Calculated properties

phenacite-type GeO<sub>4</sub>Zn<sub>2</sub>; r2SCAN meta-GGA; electron occupation of the 2p subshell per oxygen atom 5.2; occupied O 2p band centre relative to the VBM -2.58 eV